Computed values

formula; case; functional; remark; log10 of the equilibrium fractional coverage by the intact molecule, ignoring reactions (250 °C)
amorphous SiO2 with 4.1 OH per nm²; "tetrakis(ethylmethylamido)hafnium adsorbed on a full inhibitor layer of (dimethylamino)trimethylsilane (bound by SiMe3(NMe2) + H* → SiC3H9* + C2H7N; 2.8 per nm²), less one molecule per cell,, 1.45 nm² cell, gas at 10 Pa"; transition-state theory on HSE06-D3(BJ)//r2SCAN+rVV10; "not checked against measurements; one patch of a glass that a learned potential made; the slab has a lower form; with estimated vibrations"; -8.6
amorphous Si3N4 with 4.3 NH2 and 4.3 NH per nm²; "Mo(CO)6 adsorbed on a full inhibitor layer of benzenethiol (bound by PhSH + NH2* → C6H5S* + NH3; 3.4 per nm²), less one molecule per cell,, 1.16 nm² cell, gas at 10 Pa"; transition-state theory on optB88-vdW//r2SCAN+rVV10; "not checked against measurements; one patch of a glass that a learned potential made; the slab has a lower form; with estimated vibrations"; -6.9